Calculated properties

vdW-DF-cx gives a neutral vacant Te site (next to 3 Ge and 3 Y) in trigonal Ge2 In1 Te5 Y1 (space group P3m1, no. 156) (36-atom cell, μ$_{i}$ = μ$_{i}$(pure element)) (remark: doubtful: it includes the strain energy of another functional's geometry) a defect formation energy of 2.76 eV.

PBE predicts that the (1 0 0) surface of tetragonal ordered SrZr$_{0.5}$Ti$_{0.5}$O$_{3}$ (space group I4/m, no. 87) (11.2 Å thick) (remark: doubtful: it includes the strain energy of another functional's geometry) has an E$_{surf}$ of 0.96 J/m².

MS2 gives neutral O in an interstitial position in trigonal Mg3 P2 (space group P$\bar{3}$m1, no. 164) (30-atom supercell, Mg-rich conditions) (remark: doubtful: it includes the strain energy of another functional's geometry) a defect formation energy of -2.68 eV.

r²SCAN gives a nanosheet of Cd1 Cl6 Ti1 a conduction band minimum below the vacuum level of 5.77 eV.

HSE06@PBE predicts that orthorhombic ordered Sn$_{0.5}$Ge$_{0.25}$Si$_{0.25}$O$_{2}$ (space group Pmmm, no. 47) has a theoretical energy band gap of 2.90 eV.

SevenNet-l3i5 (machine-learned potential) predicts that a neutral vacant C site in monoclinic C1 Hf3 N2 (space group C2/m, no. 12) (30-atom cell, μ$_{i}$ = μ$_{i}$(pure element)) has a defect formation energy of 1.84 eV.

PBE+D3(BJ) gives MgZn3Si4O12 (space group C2) an electron band mass of 0.43 m_0.

HSE06@PBE predicts that the (100) surface of matlockite-type SrFBr (space group P4/nmm) (10.5 Å film) has a theoretical energy band gap of 5.33 eV.

PBEsol predicts that hexagonal Fe6 Ge1 Si5 Zr1 (space group P$\bar{6}$m2, no. 187) (remark: not the ground state) has a magnetic moment of 0.57 μ_B/atom.

LDA predicts that the (0 1 0) surface of orthorhombic Ge1 Si1 Ta1 (space group Fdd2, no. 43) (8.7 Å thick) has a work function Φ of 4.61 eV.

PBE gives Ni incorporated on the Pt sublattice in cubic Hg4 Pt1 (space group Im$\bar{3}$m, no. 229) (1 of 5 replaced) a mean density of states in a window of roughly ±0.4 eV centred on E$_{F}$ of 0.113 states/eV per atom.

PBE predicts that rhombohedral Cd1 Ge2 Li2 Si1 (space group R3m, no. 160) has a mean density of states in a window of roughly ±0.4 eV centred on E$_{F}$ of 0.227 states/eV per atom.

EAM (force field) gives the (11-20) surface of α-Zr (space group P63/mmc) (4.8 Å film) an E$_{surf}$ of 1.67 J/m². In the lab, Zr (α (hcp), P63/mmc) shows a mean surface energy of 1.9 J/m².

PBE predicts that Si incorporated on the In sublattice in rhombohedral Au1 In1 Te2 (space group R3m, no. 160) (14.3% Si doping) has a mean density of states in a window of roughly ±0.4 eV centred on E$_{F}$ of 0.221 states/eV per atom.

PBEsol predicts that a (001) thin film of Co1 O1 (thickness: approx. 12 Å) (remark: not the ground state) has a lattice parameter a of 2.956 Å, a mean nearest-neighbour distance of 2.028 Å and a vertical distance between the top and bottom atoms of 10.62 Å.

PBE predicts that a neutral Ga antisite on the Se site in a sheet of ordered GaSe$_{0.5}$S$_{0.5}$ (supercell of 36 atoms) (remark: doubtful) has a work function Φ of 5.11 eV.